First-principles data

cubic HfCoSi (#216), on the lattice of VCoSi by r2SCAN (remark: doubtful) => magnetization M 0.30 μ_B/atom